| Crystal | Method | Valence band offset Ev(film) − Ev(substrate) [eV] | Conduction band offset Ec(film) − Ec(substrate) [eV] |
|---|---|---|---|
| SrAs(10-10)/RuSb2(010) heterostructure | r2SCAN+rVV10 with HSE06 band edges | -0.122 | -0.0726 |